Compound & Case & Method & Effective coordination number of N & Mean bond length of N [Å] \\
\hline
layered hexagonal (held flat) Al0.75Sc0.25N with In on 2.08% of the cation sites & stress-free, one quasi-random Al35Sc12InN48 cell & r2SCAN+rVV10 & 4.6 & 2.000 \\